Q: What does LDA give for WRuAl in No. 107?
A: The calculated band gap is 0.0 eV.

Q: What does PET-MAD-S 1.6 (machine-learned potential) give for Sn$_3$Ge$_8$Si in No. 156 ([11$\bar{2}$0]–[0001] shear strain: +4.5%) (remark: without LO-TO splitting)?
A: The highest zone-center phonon is 379 cm⁻¹.

Q: What does PET-MAD-S 1.6 (machine-learned potential) give for CuAu-ordered GaAlAs2 in P-4m2?
A: The formation energy is -0.5 eV per atom.

Task: estimate the r2SCAN result for tetragonal RbK3S2 in P-4m2, #115 (remark: without LO-TO splitting).
Answer: highest zone-center phonon 188 cm⁻¹